First-principles data

1. ordered In0.4Al0.6P (Imm2, no. 44), +2% biaxial strain parallel to (100): DFT-PBEsol energy relative to the unstrained structure 8.524 meV atom⁻¹, average in-plane stress (σxx + σyy)/2 (tensile > 0) 3.021 GPa
2. GaIn2ScO6 (R3, no. 146), (0001) plane strained biaxially by +2%, remaining dimensions unchanged: DFT-PBE (remark: doubtful) energy relative to the unstrained structure 11.66 meV atom⁻¹
3. InGaAlP3 (P3m1), +1% biaxial strain in the (10-10) plane: DFT-PBEsol energy relative to the unstrained structure 2.012 meV atom⁻¹, average in-plane stress (σxx + σyy)/2 (tensile > 0) 1.505 GPa
4. ordered In0.5Ga0.5Se0.5Te0.5 (P3m1, no. 156), +5.4% shear deformation between [11-20] and [1-100]: PET-OMat-S+D3(BJ) (machine-learned potential) energy relative to the unstrained structure 5.963 meV atom⁻¹, shear stress 1.202 GPa
5. ordered Sn0.5Si1.5Ge3Pb (P31m, no. 157), -2.4% biaxial strain parallel to (0001): PET-OMat-S (machine-learned potential) energy relative to the unstrained structure 9.952 meV atom⁻¹, average in-plane stress (σxx + σyy)/2 (tensile > 0) -2.530 GPa
6. double perovskite Ba2ScNbO6 (Fm-3m), -1.6% biaxial strain in the (001) plane: DFT-PBEsol energy relative to the unstrained structure 8.271 meV atom⁻¹, average in-plane stress (σxx + σyy)/2 (tensile > 0) -5.933 GPa
7. PdTiSi2 (Pmc2_1, no. 26), -1% biaxial strain parallel to (010): PET-MAD-S 1.6 (machine-learned potential) energy relative to the unstrained structure 1.164 meV atom⁻¹, average in-plane stress (σxx + σyy)/2 (tensile > 0) -1.359 GPa
8. CrFeLuO4 (R3m, no. 160), +2.4% [0001] uniaxial strain: CHGNet 0.3.0 (machine-learned potential) energy relative to the unstrained structure 3.126 meV atom⁻¹, longitudinal stress in uniaxial tension (+) or compression (−) 3.081 GPa